{"formula": "Hf3Pd2Sb6Ta", "sg": "Fmm2, no. 42", "xc": "r2SCAN meta-GGA", "formation enthalpy [eV per atom]": -0.43}
{"formula": "P3PdZr2", "sg": "P-4m2, no. 115", "xc": "r2SCAN meta-GGA", "lowest zone-center optical phonon frequency (negative if imaginary) [cm⁻¹]": 67.18}
{"formula": "MgCd4S5", "sg": "I-4m2", "xc": "r2SCAN meta-GGA", "low-frequency dielectric constant": 8.4}
{"formula": "Pd2TiZn3", "sg": "P4mm, no. 99", "xc": "mBEEF", "total magnetic moment per atom [μ_B/atom]": 0.12}